Simulation summary

HSE06 on r2SCAN geometries run on MgZnO2 (Pmc21) with Nb on 12.5% of the Zn sites (2.6×10²¹ cm⁻³), ordered alloy, periodic array of neutral dopants, at the undoped r2SCAN lattice, site symmetry m, no spin-orbit coupling (remark: not checked against measurements; the host is distorted throughout the cell; another form is close in energy, and other methods may prefer it) finished: mean energy of the minority-spin Nb d level in the conduction band relative to the VBM = 6.61 eV, bottom of the minority-spin niobium d level in the conduction band above the valence band edge = 6.01 eV, top of the minority-spin Nb d level in the conduction band above the valence band edge = 7.09 eV, minority-spin Nb d-level occupancy in the CB = 0.0 %, localisation on Nb of the minority-spin Nb d level resonant in the conduction band = 65 %